First-principles data

Crystal	System	Theory	e²qQ/h of ²⁷Al [MHz]	Local spin population from Voronoi analysis [electrons]
wurtzite aluminium nitride	carbon-carbon pair (CN–CN), charge +3, spin 1/2, about Cs symmetry, nucleus: Al with 3 N at 1.85 to 1.86 Å and 2 C at 2.05 to 2.30 Å, 2.05 Å from the atom with the most spin	r2SCAN on HSE06 geometries	12.1	0.067